According to r2SCAN, aluminum substituted for copper at the (112)[11̄0] symmetrical tilt grain boundary in theta-CuAl₂ (substituting on the most compressed Cu site, one antisite atom per 0.83 nm²) (remark: not checked against measurements) has a segregation energy from substitutional solution in the CuAl₂ bulk (negative when the solute is bound) of 0.37 eV.